Calculated properties

| Compound | Space group | Theory | Result |
|---|---|---|---|
| Ti4GaSiC2 | P-6m2 | AM05 | near-Fermi-level density of states (DOS, window half-width ≈ 0.2 eV) 0.356 states/eV per atom |
| In4B2P5Sb | P3m1 | r2SCAN | formation energy from the elements 0.09 eV atom⁻¹ |
| Zr2HfCu3 | P4/mmm | optPBE-vdW | near-Fermi-level density of states (DOS, window half-width ≈ 0.2 eV) 1.327 states/eV per atom |
| SrLa2S2F4 | I4/mmm | r2SCAN | lowest zone-center optical phonon frequency (negative if imaginary) 74.29 cm⁻¹ |